[HSE06 ΔSCF on r²SCAN+rVV10 geometries] hydroxylated w-ZnO(0001) with a bridging OH coverage of 5.6 nm⁻², surface Zn atom (bonded to 3 O, and to Cl of the adsorbate; 1.3 Å below the adsorbate-free surface's top heavy atom; one of 2 alike) beside reacted AlCl3 (split into AlCl2 (on O and Zn) and Cl (on Zn)), coverage 0.92 per nm² (remark: its lab check passed, but had no case like this; the slab has an unscreened polarization field; the slab's own field lowers the top's lines by roughly 0.2 eV against the substrate's; other products may be lower): EB(Zn 2p3/2) − EB(substrate Zn 2p3/2) = 0.45 eV
[HSE06 ΔSCF on r²SCAN+rVV10 geometries] bare zinc-blende ZnS(110), surface Zn atom (bonded to 2 S, and to O of the adsorbate; 0.4 Å below the adsorbate-free surface's top heavy atom; one of 2 alike) beside reacted O3 (split into 3 × O (on S and Zn)), coverage 0.82 per nm² (remark: its lab check passed, but had no case like this; other products may be lower): EB(Zn 2p3/2) − EB(substrate Zn 2p3/2) = 0.06 eV